DFT results

the reaction RuO2* → RuO* + O* on Ru(0001) by r²SCAN+rVV10//rev-vdW-DF2 (remark: the same calculation in rev-vdW-DF2 missed its lab check) => energy barrier for the surface reaction from the adsorbed initial state 0.19 eV, TS energy vs. gas-phase reactant -5.32 eV
decomposition of surface-bound N2H4 to surface-bound NH2NH and H on Mo(110) with 6.2 coadsorbed Br atoms per nm², simulation cell of 1.12 nm² in the surface plane by RPBE//rev-vdW-DF2 => energy barrier for the surface reaction from the adsorbed initial state 0.82 eV, reverse reaction barrier with respect to separately adsorbed products 1.70 eV, change in transition-state energy from the clean surface, with both energies relative to the gas 0.53 eV